First-principles data

With HSE06, we obtain for CsClF2 (0 1 0) [C2/m] (12.1 Å film) a theoretical minimum direct band gap of 5.452 eV.
With LDA, we obtain for Nb5Ta3Sc [Imm2] (remark: doubtful: it includes the strain energy of another functional's geometry) an E_form of 0.1 eV/atom.
Calculations on aluminum incorporated on the carbon sublattice in rhombohedral BaCN2 (1 in 12) with HSE06 yield an average of the 2 shortest interatomic distances from the doping site of 1.726 angstrom and a ΔV/V (per-atom volumes) of 1.138 %.
With vdW-DF2, we obtain for a neutral missing calcium atom (site 1 of 2) in MgCa4Se5 [R-3m] (30-atom cell, from the pure elements) (remark: doubtful: it includes the strain energy of another functional's geometry) a ΔEf of 6.3 eV.
With r2SCAN, we obtain for antimony incorporated on the tin sublattice (site 1 of 4) in Sn9Y2Sr [P4/mmm] (1 in 18) (remark: doubtful: the k-mesh, or the interpolation on it, may be too coarse) an a of 4.774 angstrom and a lattice constant c of 14.10 angstrom.
With HSE06, we obtain for Sc3GeS2 (0 0 1) [Immm] (22.3 Å film) a work function Φ of 2.5 eV.
With WC, we obtain for a neutral Cs vacancy in Cs2PdH2 [I4/mmm] (25-atom cell, from the pure elements) (remark: doubtful: it includes the strain energy of another functional's geometry) a ΔEf of 1.7 eV.
Calculations on Zn2AgLa (0 0 1) [Pnma] (15.3 Å film) with HSE06 (remark: doubtful: it includes the strain energy of another functional's geometry) yield a surface energy γ of 0.9 J/m^2.
With PBEsol, we obtain for the (110) surface of Bi2SeO6 [Ccce] (8.0 Å film) a theoretical minimum direct band gap of 2.598 eV.
With PBEsol, we obtain for AgNa2Cl3 (1 1 0) [I4/mmm] (11.1 Å film) an E_vac − E_VBM of 5.2 eV.
With HSE06, we obtain for a neutral Te vacancy (site 4 of 4) in In5GaTe4Se2 [P3m1] (36-atom cell, from the pure elements) (remark: doubtful: it includes the strain energy of another functional's geometry) a ΔEf of 1.1 eV.
Calculations on CaMg3Ti4O12 [Pm] with rigid-ion Morse (force field) yield a Debye temperature ΘD from the average sound velocity of 770.9 K.